Computed values

Compound	Space group	Case	Theory	Remark	Result
Au3Nb2(110) surface	I4/mmm	t_film = 4.1 Å	PBEsol	-	electronic DOS in a window of about ±0.2 eV centered on the Fermi energy 1.253 states/eV per atom
GaRu2Sc3(101) surface	P4/mmm	t_film = 12.2 Å	N12	-	electronic DOS in a window of about ±0.2 eV centered on the Fermi energy 0.631 states/eV per atom
TiMo6	Fmmm	(100) surface, 4.7 Å film	LDA	-	electronic DOS in a window of about ±0.2 eV centered on the Fermi energy 1.032 states/eV per atom
Pt2Te(10-11) surface	P63/mmc	t_film = 12.6 Å	SCAN+rVV10	-	electronic DOS in a window of about ±0.2 eV centered on the Fermi energy 0.484 states/eV per atom
YScAs	P4/nmm	(101) surface, 14.4 Å film	r2SCAN	-	electronic DOS in a window of about ±0.2 eV centered on the Fermi energy 1.021 states/eV per atom
AlCuLaSi2(100) surface	I-4m2	t_film = 8.1 Å	HSE06	doubtful	electronic DOS in a window of about ±0.2 eV centered on the Fermi energy 0.245 states/eV per atom
Ni2CoMn(100) surface	I4/mmm	t_film = 5.2 Å	N12	-	electronic DOS in a window of about ±0.2 eV centered on the Fermi energy 1.310 states/eV per atom; near-E_F spin polarization -23.62 %; maximum local spin moment 3.556 μB
ZnPtBa(11-20) surface	P63/mmc	t_film = 4.4 Å	optB88-vdW	doubtful	electronic DOS in a window of about ±0.2 eV centered on the Fermi energy 0.448 states/eV per atom
Rh2Ru(001) surface	I4/mmm	t_film = 5.7 Å	r2SCAN+SOC	-	electronic DOS in a window of about ±0.2 eV centered on the Fermi energy 1.253 states/eV per atom
Mn2VNb	-	(110) film, roughly 10 angstroms thick	PBEsol	-	electronic DOS in a window of about ±0.2 eV centered on the Fermi energy 0.917 states/eV per atom
V2Ti3ZrC6(110) surface	C2/m	t_film = 8.7 Å	BLYP	-	electronic DOS in a window of about ±0.2 eV centered on the Fermi energy 0.378 states/eV per atom
CoRuZrSc(110) surface	P4mm	t_film = 9.0 Å	HSE06	-	electronic DOS in a window of about ±0.2 eV centered on the Fermi energy 0.393 states/eV per atom; near-E_F spin polarization -8.00 %
NiRuScSi2(100) surface	I-4m2	t_film = 9.6 Å	optPBE-vdW	-	electronic DOS in a window of about ±0.2 eV centered on the Fermi energy 0.556 states/eV per atom
Fe2Sc3Mg(110) surface	P4/mmm	t_film = 4.4 Å	r2SCAN	-	electronic DOS in a window of about ±0.2 eV centered on the Fermi energy 1.219 states/eV per atom
V5Ge(100) surface	Cmmm	t_film = 10.3 Å	BLYP	-	electronic DOS in a window of about ±0.2 eV centered on the Fermi energy 1.109 states/eV per atom
Pt3Co(111) surface	Pm-3m	t_film = 11.1 Å	SCAN+rVV10	-	electronic DOS in a window of about ±0.2 eV centered on the Fermi energy 0.760 states/eV per atom; near-E_F spin polarization -2.53 %; maximum local spin moment 2.319 μB